hybrid DFT (HSE06) run on missing O atom with F added, near the boundary of amorphous HfO2 on amorphous In2O3, 5.4 Å from interface 1 on the amorphous HfO2 side (remark: one site in one model; shallow levels aren't counted) finished: charge state stable throughout the band gap of amorphous In2O3 = 1 e